DFT results

La₆Co₁₃In (#140) by r2SCAN → nearest-neighbour spacing d(Co–Co) 2.36 Å, dNN(La–Co) 3.05 Å, dNN(La–In) 3.41 Å